Computed values

Within HSE, Ca2C3 in C2/m is found to have a theoretical E_g of 1.77 eV.

Within HSEsol, LuOBr in P4/nmm, no. 129 is found to have an enthalpy of formation of -3.09 eV atom⁻¹.

CaIBr in F-43m, no. 216 was studied in HSE, where its theoretical minimum direct energy gap equals 5.00 eV.

CsAu3Te2 in P63/mmc, no. 194 was studied in r²SCAN, where its enthalpy of formation equals -0.40 eV atom⁻¹.

BaPdC2 in P4/nmm, no. 129 was studied in r²SCAN, where its enthalpy of formation equals -0.24 eV atom⁻¹.

Within HSE, LiSrBi in P-62m, no. 189 is found to have a magnetic moment of 0.00 μB per atom.

Lu4Fe3O12 in C2/m, no. 12 was studied in r²SCAN, where its enthalpy of formation equals -2.72 eV atom⁻¹.

ordered Hg0.5Cd0.5O in C2/m, no. 12 was studied in r²SCAN, where its crystal density equals 8.84 g cm⁻³, its decomposition energy (negative if stable) equals -23 meV atom⁻¹ and its cohesive energy equals 2.66 eV atom⁻¹.

Within GGA-PBE, double perovskite Ca2GaTaO6 is found to have an enthalpy of formation of -2.75 eV atom⁻¹.

RbAuSi4As4 in P2/m, no. 10 was studied in r2SCAN+rVV10, where its incompressibility equals 34 GPa.

Within r²SCAN, Cu2InGaTe4 (102) in I-4, no. 82 is found to have a surface energy per unit area of 0.39 J/m2.

Within r2SCAN+rVV10, Gd3NCl6 in C2/m, no. 12 is found to have a theoretical E_g of 3.24 eV.

Within r2SCAN+U, Fe7TiO12 in C2/m, no. 12 is found to have an enthalpy of formation of -1.89 eV atom⁻¹.

PbAlSnBr7 in P3 was studied in optB86b-vdW, where its enthalpy of formation equals -0.90 eV atom⁻¹.

Within r²SCAN, Li4FeN2 in P-1, no. 2 is found to have a magnetic moment of 0.00 μB per atom.

Fe2AlB2 in Cmmm, no. 65 (transition: Curie) was studied in PBE linear response, where its Weiss temperature from linear-response exchange parameters equals 703 K and its linear-response magnon bandwidth W equals 716 meV.

Within r²SCAN, Mn5Pt2Ga in I4/mmm is found to have a magnetic moment of 0.00 μB per atom.

ZrCrB8 in Pmmm, no. 47 was studied in r²SCAN, where its V/N equals 9.4 Å³/atom.

Fe2VO5 in C2/c, no. 15 was studied in PBE+U, where its enthalpy of formation equals -1.96 eV atom⁻¹.

Gd2S3 in P42/nmc, no. 137 was studied in GGA-PBE, where its enthalpy of formation equals -2.06 eV atom⁻¹.

Within r²SCAN, Ba2La2Co4O11 in Cmmm is found to have a magnetic moment of 0.00 μB per atom.

Within GGA-PBE, RbI in Cmcm, no. 63 is found to have an enthalpy of formation of -1.48 eV atom⁻¹. Experiment gives RbI (B1, Fm-3m) a formation enthalpy of -333.9 kJ/mol (298.15 K).

MgVO2 in C2/m was studied in PBE+D3, where its enthalpy of formation equals -2.22 eV atom⁻¹.

Within r2SCAN+U, MnPd2F6 in Pnnm is found to have a V/N of 13.7 Å³/atom.